| compound | space group | system | theory | remark | γ_surf [J m⁻²] |
|---|---|---|---|---|---|
| In2AsSb | Pmn21 | (100) surface, 4.5 Å film | PBE+D4 | doubtful: it includes the strain energy of another functional's geometry | 0.5 |